Simulation summary

Ca3Zn8In3 (C2/m), Cd substituting for In (8-fold site), 1 in 6 by HSE06 -> substitution energy 0.09 eV
chalcopyrite AgInS2 (I-42d), Pd_In, site fraction 1/10 by HSE06 -> calculated widest DOS gap near the Fermi level EF 0.790 eV, calculated E_gap (HOMO-LUMO) 0.000 eV [measured: undoped AgInS2 (chalcopyrite, I-42d): band gap = 1.87 eV (300 K)]
V8W (I4/mmm), Mn_V (14-fold site), site fraction 1/24 by r2SCAN -> density of states within about 0.4 eV of the Fermi energy 1.322 states/eV per atom
HfZrCN (P3m1), (11-20) surface, 6.4 Å film by r²SCAN+SOC -> density of states within about 0.2 eV of the Fermi energy 0.377 states/eV per atom
TlLaIn2Cl6 (R3) by PBEsol -> ΔEf -1.46 eV atom⁻¹
PdCuSn2 (P-3m1) by N12 -> density of states within about 0.2 eV of the Fermi energy 0.338 states/eV per atom, ⟨vF⟩ 10.31 10⁵ m/s
Y3Ir2AgIn3 (P-62m), (10-10) facet, slab thickness = 13.1 Å by r2SCAN -> γ_surf 1.32 J/m^2
UPb2TeO8 (P21/c), neutral O vacancy (site 2 of 4), 24-atom cell, from the pure elements by SevenNet-l3i5 (machine-learned potential) -> formation energy E_f 2.55 eV
BSe, V_B^0 in a sheet, cell size N_atoms = 36 by r2SCAN (remark: doubtful) -> work function 5.31 eV
ZrTi2Fe3 (P4/mmm), (110) surface, 6.3 Å film by BEEF-vdW (remark: doubtful: it includes the strain energy of another functional's geometry) -> γ_surf 2.29 J/m^2
TaRh6Pt5 (Cmmm) by PBEsol -> density of states within about 0.4 eV of the Fermi energy 1.128 states/eV per atom
Sr5Si2As (Fmmm), Sb_As, site fraction 1/4 by r2SCAN -> density of states within about 0.4 eV of the Fermi energy 0.302 states/eV per atom